Relaxed structures from a DFT study of these cases, among others:
- tricarbonyl(trimethylenemethane)ruthenium adsorbed on a full inhibitor layer of butylphosphonic acid (bound by BuPO3H2 → PC4H10O3* + H*; 2.8 per nm²) on wurtzite CoO(0001) with 5.7 bridging OH per nm² (a model of cobalt's native oxide)
- the reaction O-H* + Ru(tmm)(CO)3 → O-Ru(CO)3(tmm·H)* (Ru(tmm)(CO)3 = tricarbonyl(trimethylenemethane)ruthenium) at a full inhibitor layer of butylphosphonic acid (bound by BuPO3H2 → PC4H10O3* + H*; 2.8 per nm²) on wurtzite CoO(0001) with 5.7 bridging OH per nm² (a model of cobalt's native oxide)
- the reaction [C4H10O3P]* + Ru(tmm)(CO)3 → [C4H10O3P]Ru(tmm)(CO)2* + CO (Ru(tmm)(CO)3 = tricarbonyl(trimethylenemethane)ruthenium) at a full inhibitor layer of butylphosphonic acid (bound by BuPO3H2 → PC4H10O3* + H*; 2.8 per nm²) on wurtzite CoO(0001) with 5.7 bridging OH per nm² (a model of cobalt's native oxide)
- the reaction Ru(tmm)(CO)3 → Ru(tmm)(CO)2* + CO (Ru(tmm)(CO)3 = tricarbonyl(trimethylenemethane)ruthenium) at a full inhibitor layer of butylphosphonic acid (bound by BuPO3H2 → PC4H10O3* + H*; 2.8 per nm²) on wurtzite CoO(0001) with 5.7 bridging OH per nm² (a model of cobalt's native oxide)
- the reaction Ru(tmm)(CO)3 → C7H5O3Ru* + H* (by C-H scission, and then H2O leaves to the gas; Ru(tmm)(CO)3 = tricarbonyl(trimethylenemethane)ruthenium) at a full inhibitor layer of butylphosphonic acid (bound by BuPO3H2 → PC4H10O3* + H*; 2.8 per nm²) on wurtzite CoO(0001) with 5.7 bridging OH per nm² (a model of cobalt's native oxide)
- tricarbonyl(trimethylenemethane)ruthenium adsorbed on a full inhibitor layer of butylphosphonic acid (bound by BuPO3H2 → PC4H10O3* + H*; 2.8 per nm²), less one molecule per cell, on wurtzite CoO(0001) with 5.7 bridging OH per nm² (a model of cobalt's native oxide)
- the reaction O-H* + Ru(tmm)(CO)3 → O-Ru(CO)3(tmm·H)* (Ru(tmm)(CO)3 = tricarbonyl(trimethylenemethane)ruthenium) at a full inhibitor layer of butylphosphonic acid (bound by BuPO3H2 → PC4H10O3* + H*; 2.8 per nm²), less one molecule per cell, on wurtzite CoO(0001) with 5.7 bridging OH per nm² (a model of cobalt's native oxide)
- the reaction Ru(tmm)(CO)3 → Ru(tmm)(CO)2* + CO (Ru(tmm)(CO)3 = tricarbonyl(trimethylenemethane)ruthenium) at a full inhibitor layer of butylphosphonic acid (bound by BuPO3H2 → PC4H10O3* + H*; 2.8 per nm²), less one molecule per cell, on wurtzite CoO(0001) with 5.7 bridging OH per nm² (a model of cobalt's native oxide)

They can include metastable forms and reference structures, such as a clean host or a free molecule. Learned potentials proposed many of the starting structures, and made any amorphous part.

A slab (C18Co48H55O67P3Ru), relaxed in r2SCAN+rVV10 with the first 40 atoms held:
192
Lattice="12.7368 0 0 -6.3684 11.0304 0 0 0 27.5" pbc="T T F"
H 1.754 0.906 6
H 8.122 0.905 6.001
H 0.161 3.662 6
H 6.529 3.664 6.001
H -1.429 6.42 6.001
H 4.937 6.42 6
H -3.023 9.176 6.001
H 3.343 9.177 6.001
O 1.616 0.841 6.953
O 7.983 0.842 6.953
O 4.662 0.851 7.036
O 11.029 0.853 7.035
O 0.023 3.599 6.952
O 3.07 3.609 7.035
O 6.391 3.6 6.953
O 9.437 3.61 7.036
O -1.568 6.356 6.953
O 1.477 6.366 7.035
O 4.799 6.357 6.953
O 7.845 6.368 7.035
O -3.161 9.113 6.953
O -0.115 9.124 7.035
O 3.206 9.114 6.953
O 6.253 9.125 7.036
Co -0.131 1.685 7.573
Co 6.237 1.686 7.574
Co -1.722 4.443 7.574
Co 4.645 4.444 7.574
Co -3.314 7.199 7.574
Co 3.053 7.201 7.574
Co -4.906 9.958 7.574
Co 1.461 9.959 7.574
Co 3.227 1.888 7.74
Co 9.595 1.89 7.74
Co 1.635 4.645 7.739
Co 8.002 4.647 7.74
Co 0.044 7.403 7.741
Co 6.411 7.405 7.739
Co -1.549 10.16 7.74
Co 4.818 10.162 7.739
O -0.016 1.849 9.514
O 6.36 1.858 9.533
O 4.762 4.518 9.533
O -1.622 4.612 9.526
O 3.088 7.346 9.54
O -3.271 7.352 9.532
O -4.823 10.121 9.536
O 1.534 10.108 9.548
O 3.13 1.84 9.679
O 9.507 1.848 9.672
O 1.583 4.633 9.688
O 7.942 4.579 9.697
O -0.006 7.316 9.698
O 6.292 7.345 9.659
O -1.611 10.058 9.677
O 4.715 10.069 9.672
Co 4.67 6.378 10.125
Co 4.766 0.917 10.189
Co 7.908 0.902 10.242
Co 11.136 0.923 10.211
Co -0.036 3.684 10.208
Co -1.672 6.449 10.202
Co -3.262 9.177 10.222
Co 3.093 9.158 10.249
Co 1.52 0.907 10.255
Co 3.155 3.697 10.34
Co 6.336 3.656 10.304
Co 9.567 3.694 10.32
Co 7.892 6.439 10.297
Co -0.008 9.156 10.349
Co 6.342 9.194 10.285
Co 1.571 6.439 10.46
O 4.683 6.227 12.033
O 4.764 0.908 12.127
O 11.098 0.885 12.132
O 0.005 3.614 12.122
O -1.759 6.489 12.141
O 1.561 0.89 12.224
O 7.974 0.893 12.203
O 7.738 6.441 12.245
O 3.144 9.137 12.22
O -3.227 9.188 12.178
O 6.343 9.158 12.236
O 6.442 3.644 12.296
O 3.074 3.685 12.291
O 9.584 3.667 12.288
O -0.042 9.126 12.309
O 1.587 6.461 12.434
Co -0.044 1.823 12.787
Co 3.169 1.82 12.794
Co 6.376 1.789 12.807
Co 4.754 4.47 12.816
Co -1.549 4.647 12.775
Co -3.35 7.348 12.79
Co 6.122 7.316 12.845
Co -1.637 10.109 12.801
Co 1.573 10.076 12.824
Co 4.731 10.088 12.839
Co 9.568 1.826 12.892
Co 8.019 4.637 12.94
Co 3.266 7.302 12.881
Co -4.815 10.091 12.851
Co 1.477 4.578 13.148
Co -0.155 7.269 13.096
O -0.266 5.372 14.07
O 4.727 7.517 14.267
O 6.128 1.332 14.737
O 3.606 1.744 14.741
O -0.453 1.81 14.715
O -3.827 7.447 14.694
O 5.024 10.441 14.747
O 9.784 1.35 14.807
O 4.756 4.87 14.782
O 8.715 4.93 14.765
O -4.523 9.937 14.839
O -1.838 10.43 14.814
O 1.658 10.4 14.823
H 8.761 0.034 14.942
O 1.633 3.528 14.899
H 4.781 5.848 14.897
O -0.681 7.961 14.943
H 4.752 8.286 14.854
H -0.537 5.376 14.996
H -4.402 8.958 14.97
H -3.603 10.25 14.991
H 0.877 10.963 15.008
H 0.862 2.942 15.062
H 2.434 2.991 15.072
H -1.031 8.863 15.081
P 11.192 0.856 15.243
P 4.747 0.868 15.267
H 5.487 4.436 15.327
H -1.254 7.342 15.461
H 6.609 2.736 15.629
P 9.058 6.192 15.593
H 7.508 3.998 15.673
O 6.669 3.63 16.02
O -2.259 6.122 16.143
H 0.953 6.009 16.336
H 6.849 6.246 16.3
H -0.148 3.813 16.856
C 7.786 6.336 16.86
C 11.278 0.857 17.03
H 7.79 8.495 17.038
C 4.805 0.991 17.051
H -6.016 10.709 17.063
H 6.961 1.012 17.178
H 0.615 1.4 17.229
H 4.976 7.012 17.219
H 5.29 8.751 17.158
H 4.641 2.05 17.273
H 10.577 0.096 17.389
H 10.912 1.827 17.381
C 0.823 6.27 17.381
H 3.954 0.438 17.462
C -0.043 0.581 17.541
H 7.839 5.458 17.51
H -0.132 10.466 17.484
C 6.122 0.507 17.669
H 1.324 7.173 17.707
C 7.767 7.616 17.692
C 5.228 7.886 17.826
C -0.202 4.127 17.892
Ru -1.299 6.074 18.163
C 0.586 5.234 18.328
H -4.071 7.66 18.307
H 4.391 8.049 18.508
H -0.463 3.364 18.614
C 6.533 7.699 18.591
C -1.617 7.874 18.56
O -1.772 8.977 18.872
H 7.119 2.749 18.991
C 0.023 0.43 19.055
H -4.439 10.419 19.069
C 6.203 0.787 19.17
H 5.374 2.807 19.216
C -2.732 5.404 19.17
H 6.479 6.796 19.209
H 2.054 1.134 19.308
H 6.669 8.535 19.282
H 5.775 10.607 19.358
C 1.453 0.251 19.544
H -0.424 1.309 19.532
C 6.282 2.272 19.505
H 7.091 0.282 19.561
C 0.23 5.71 19.643
H 5.346 0.327 19.67
O 9.191 4.974 19.867
H 0.717 6.603 20.016
H -0.042 4.983 20.399
H 1.497 0.099 20.624
H 6.417 2.423 20.576

A slab (C19Co48H53O67P3Ru), relaxed in r2SCAN+rVV10 with the first 40 atoms held:
191
Lattice="12.7368 0 0 -6.3684 11.0304 0 0 0 27.5" pbc="T T F"
H 1.754 0.906 6
H 8.122 0.905 6.001
H 0.161 3.662 6
H 6.529 3.664 6.001
H -1.429 6.42 6.001
H 4.937 6.42 6
H -3.023 9.176 6.001
H 3.343 9.177 6.001
O 1.616 0.841 6.953
O 7.983 0.842 6.953
O 4.662 0.851 7.036
O 11.029 0.853 7.035
O 0.023 3.599 6.952
O 3.07 3.609 7.035
O 6.391 3.6 6.953
O 9.437 3.61 7.036
O -1.568 6.356 6.953
O 1.477 6.366 7.035
O 4.799 6.357 6.953
O 7.845 6.368 7.035
O -3.161 9.113 6.953
O -0.115 9.124 7.035
O 3.206 9.114 6.953
O 6.253 9.125 7.036
Co -0.131 1.685 7.573
Co 6.237 1.686 7.574
Co -1.722 4.443 7.574
Co 4.645 4.444 7.574
Co -3.314 7.199 7.574
Co 3.053 7.201 7.574
Co -4.906 9.958 7.574
Co 1.461 9.959 7.574
Co 3.227 1.888 7.74
Co 9.595 1.89 7.74
Co 1.635 4.645 7.739
Co 8.002 4.647 7.74
Co 0.044 7.403 7.741
Co 6.411 7.405 7.739
Co -1.549 10.16 7.74
Co 4.818 10.162 7.739
O -0.073 1.836 9.522
O 6.36 1.87 9.522
O -1.641 4.605 9.526
O -3.219 7.385 9.509
O -4.849 10.116 9.535
O 4.727 4.608 9.556
O 3.112 7.337 9.561
O 1.568 10.1 9.557
O 9.498 1.819 9.669
O 3.1 1.867 9.674
O 7.961 4.543 9.68
O 1.536 4.605 9.677
O -0.017 7.321 9.681
O 6.285 7.316 9.668
O 4.707 10.045 9.687
O -1.598 10.082 9.673
Co 1.487 0.915 10.216
Co 4.752 0.949 10.153
Co -0.077 3.667 10.231
Co 6.307 3.688 10.24
Co -1.658 6.432 10.208
Co 7.938 6.429 10.184
Co -3.257 9.205 10.187
Co 7.897 0.899 10.262
Co 11.099 0.892 10.26
Co 3.134 3.727 10.326
Co 9.575 3.652 10.341
Co 4.666 6.428 10.303
Co 3.1 9.131 10.322
Co 0.008 9.161 10.322
Co 6.333 9.164 10.295
Co 1.563 6.428 10.406
O 4.713 0.964 12.083
O 7.949 6.407 12.109
O -1.72 6.465 12.144
O -3.226 9.253 12.139
O 11.025 0.825 12.188
O 1.517 0.912 12.178
O 7.897 0.921 12.217
O -0.049 3.606 12.151
O 6.336 3.726 12.21
O 9.625 3.587 12.29
O 3.076 3.746 12.291
O 1.54 6.428 12.34
O 4.715 6.477 12.27
O -0.036 9.121 12.276
O 3.139 9.079 12.32
O 6.348 9.097 12.258
Co 3.113 1.864 12.746
Co -3.245 7.428 12.747
Co -1.616 10.156 12.732
Co -0.106 1.8 12.762
Co 6.286 1.876 12.778
Co 4.718 4.616 12.811
Co 8.003 4.577 12.833
Co -4.822 10.125 12.805
Co 1.564 10.093 12.802
Co -1.595 4.639 12.864
Co 6.391 7.265 12.889
Co 4.74 10.023 12.863
Co 9.512 1.774 13.048
Co 1.444 4.579 13.114
Co -0.122 7.271 13.057
Co 3.125 7.276 13.155
O -0.251 5.395 14.098
O 8.011 2.908 14.402
O 9.017 5.212 14.533
O 3.396 1.683 14.706
O -0.396 1.753 14.73
O -1.782 10.459 14.689
H 7.024 0.277 14.819
O 5.921 1.54 14.768
O 5.053 4.78 14.82
O 6.926 6.646 14.767
O -3.501 7.689 14.779
O -4.809 10.034 14.811
O 5.29 10.33 14.76
O 1.358 10.614 14.757
O 9.902 1.098 14.924
H 7.254 2.565 14.922
O 1.599 3.555 14.935
H 8.515 3.557 14.927
H 5.821 5.406 14.906
O -0.809 7.979 14.91
H 8.555 0.073 14.994
H 2.347 2.919 15.032
H -1.761 7.75 15.009
H -0.833 8.954 14.994
H -4.33 9.207 15.038
H 6.976 9.937 15.046
H 0.797 3.002 15.062
H -0.276 5.513 15.051
H 2.404 5.747 15.103
C 2.768 6.787 15.059
P 4.59 0.872 15.211
H 4.334 5.318 15.212
P 8.4 6.454 15.19
P 11.348 0.718 15.287
H 3.216 9.319 15.732
C 2.038 7.537 16.034
C 2.585 8.798 16.44
H -1.318 3.536 16.461
H 6.937 4.694 16.875
H 1.133 5.778 16.932
C 4.555 0.805 16.999
C 8.483 6.224 16.966
C 5.331 7.897 17.042
O 6.273 8.554 17.007
C 11.509 0.67 17.076
H 8.561 4.08 17.139
C 1.433 6.805 17.113
H -0.442 10.168 17.139
H -3.197 6.274 17.25
H 2.047 9.409 17.155
H 3.64 0.265 17.266
H -0.171 0.477 17.29
H 6.681 0.706 17.348
Ru 3.628 7.068 17.309
H 4.451 1.826 17.375
H 0.073 3.041 17.404
C 7.874 4.89 17.411
H 7.983 7.065 17.447
H 4.587 10.817 17.408
C -1.008 3.215 17.462
C 5.786 0.123 17.598
H 9.942 2.029 17.655
C 4.053 5.245 17.726
C 11.019 1.912 17.823
H 0.859 7.345 17.859
O 4.243 4.155 18.035
H -0.876 5.271 18.177
C -1.296 4.31 18.48
H -2.371 4.442 18.616
H 6.428 3.015 18.788
H 11.143 1.728 18.896
C 7.595 4.832 18.91
H 6.769 5.513 19.142
C 3.499 7.653 19.102
C -0.67 10.995 19.112
H 8.117 2.755 19.233
H 0.749 9.363 19.287
C 7.259 3.42 19.368
H -1.545 10.385 19.359
H -0.874 4.057 19.456
H 8.463 5.208 19.461
H 1.471 10.961 19.46
H 5.527 0.945 19.569
C 0.586 10.363 19.695
O 3.381 8.02 20.183
H 6.977 3.391 20.421
H 0.528 10.269 20.78

A slab (C19Co48H55O68P3Ru), relaxed in r2SCAN+rVV10 with the first 40 atoms held:
194
Lattice="12.7368 0 0 -6.3684 11.0304 0 0 0 27.5" pbc="T T F"
H 1.754 0.906 6
H 8.122 0.905 6.001
H 0.161 3.662 6
H 6.529 3.664 6.001
H -1.429 6.42 6.001
H 4.937 6.42 6
H -3.023 9.176 6.001
H 3.343 9.177 6.001
O 1.616 0.841 6.953
O 7.983 0.842 6.953
O 4.662 0.851 7.036
O 11.029 0.853 7.035
O 0.023 3.599 6.952
O 3.07 3.609 7.035
O 6.391 3.6 6.953
O 9.437 3.61 7.036
O -1.568 6.356 6.953
O 1.477 6.366 7.035
O 4.799 6.357 6.953
O 7.845 6.368 7.035
O -3.161 9.113 6.953
O -0.115 9.124 7.035
O 3.206 9.114 6.953
O 6.253 9.125 7.036
Co -0.131 1.685 7.573
Co 6.237 1.686 7.574
Co -1.722 4.443 7.574
Co 4.645 4.444 7.574
Co -3.314 7.199 7.574
Co 3.053 7.201 7.574
Co -4.906 9.958 7.574
Co 1.461 9.959 7.574
Co 3.227 1.888 7.74
Co 9.595 1.89 7.74
Co 1.635 4.645 7.739
Co 8.002 4.647 7.74
Co 0.044 7.403 7.741
Co 6.411 7.405 7.739
Co -1.549 10.16 7.74
Co 4.818 10.162 7.739
O 6.361 1.844 9.521
O -0.045 1.862 9.531
O -1.648 4.593 9.538
O 4.72 4.569 9.54
O -3.202 7.356 9.523
O 3.107 7.356 9.544
O -4.782 10.138 9.521
O 1.569 10.104 9.553
O 3.114 1.859 9.679
O 9.494 1.851 9.672
O 1.519 4.598 9.685
O 7.944 4.554 9.678
O -0.027 7.308 9.683
O 6.294 7.325 9.668
O -1.601 10.066 9.678
O 4.684 10.083 9.671
Co 1.5 0.924 10.242
Co 4.755 0.93 10.163
Co 11.109 0.934 10.237
Co 6.31 3.665 10.223
Co 4.656 6.403 10.214
Co 7.948 6.427 10.205
Co -3.241 9.17 10.224
Co 6.349 9.219 10.171
Co 7.911 0.9 10.259
Co -0.095 3.684 10.305
Co 3.116 3.717 10.326
Co -1.647 6.403 10.27
Co 0.014 9.149 10.307
Co 3.101 9.143 10.317
Co 9.559 3.682 10.377
Co 1.566 6.429 10.396
O 4.716 0.925 12.101
O 7.894 6.435 12.145
O 6.371 9.232 12.112
O 1.529 0.88 12.21
O 7.938 0.908 12.219
O 11.045 0.891 12.166
O -0.097 3.649 12.23
O 6.34 3.632 12.186
O -1.658 6.42 12.205
O 4.691 6.362 12.165
O -3.208 9.156 12.188
O 3.07 3.722 12.295
O 9.53 3.682 12.318
O 1.614 6.46 12.322
O 0.004 9.131 12.262
O 3.181 9.095 12.307
Co 6.276 7.385 12.603
Co -1.607 10.108 12.716
Co -0.074 1.83 12.777
Co 3.12 1.844 12.753
Co 6.315 1.798 12.777
Co 4.743 4.545 12.794
Co -3.228 7.318 12.793
Co -4.782 10.091 12.837
Co 1.6 10.089 12.81
Co 4.768 10.084 12.816
Co 7.886 4.621 12.898
Co 9.545 1.821 13.022
Co -1.664 4.622 13.134
Co 1.475 4.607 13.123
Co -0.054 7.3 13.063
Co 3.202 7.276 13.101
O -0.091 5.495 14.09
O 8.145 2.892 14.399
O 6.016 7.486 14.596
O 3.383 1.606 14.726
O 5.364 10.33 14.698
O -1.676 10.443 14.682
O 5.899 1.615 14.823
O -0.319 1.749 14.751
O 5.188 4.272 14.79
O 7.626 5.488 14.821
O -3.293 7.242 14.838
O -4.749 9.692 14.819
O 1.443 10.62 14.781
H 7.097 0.253 14.871
O 9.979 1.095 14.917
H 5.358 3.313 14.924
H 8.857 3.349 14.902
H 6.58 6.725 14.888
H 5.077 7.292 14.865
O -0.677 8.005 14.949
H 8.645 0.095 14.986
H 7.526 2.47 15.017
O 1.634 3.572 14.958
H 6.055 4.69 14.984
O -2.717 4.753 14.992
H -0.064 5.558 15.049
C 3.113 6.757 15.043
H -4.309 8.844 15.023
H -0.812 8.973 15.011
H 7.035 9.612 15.046
H 2.378 2.939 15.056
H 0.836 3.008 15.079
H 2.945 5.671 15.061
H -1.586 7.652 15.068
P 4.602 0.836 15.232
P 11.425 0.697 15.274
P 9.029 5.85 15.376
H 3.26 9.286 15.802
C 2.251 7.39 15.994
C 2.646 8.688 16.462
H -1.036 3.465 16.663
H 1.467 5.526 16.788
C 4.547 0.733 17.018
C 1.656 6.571 17.01
C 11.6 0.554 17.057
H -0.394 10.143 17.144
H -0.091 0.278 17.234
H 7.394 4.354 17.187
C 8.871 5.93 17.161
H 2.006 9.227 17.151
H 3.65 0.151 17.258
C 5.503 7.917 17.332
H 4.631 10.716 17.346
H 6.673 0.701 17.395
H 4.398 1.74 17.416
H 8.22 6.774 17.402
Ru 3.808 7.038 17.358
O 6.491 8.498 17.431
H 0.339 2.778 17.509
H 9.026 3.818 17.544
C 5.795 0.084 17.621
C -0.721 3.036 17.619
H -2.88 6.148 17.585
C 8.308 4.625 17.727
C 4.412 5.244 17.661
H 0.999 7.039 17.737
H 10.145 1.97 17.772
C 11.214 1.767 17.902
O 4.748 4.167 17.878
H -0.368 4.998 18.491
C -0.879 4.065 18.73
H -1.932 4.296 18.904
H 11.344 1.493 18.955
C -0.674 10.924 19.129
H 6.725 2.938 19.215
C 7.985 4.697 19.215
C 3.479 7.493 19.163
H 0.735 9.284 19.291
H 7.179 5.423 19.369
H -1.549 10.305 19.356
H 1.466 10.878 19.479
H 5.515 0.863 19.605
H 8.4 2.622 19.676
H -0.47 3.691 19.672
C 0.578 10.282 19.708
C 7.578 3.337 19.767
H 8.852 5.08 19.763
O 3.248 7.773 20.252
H 7.3 3.394 20.82
H 0.517 10.179 20.792
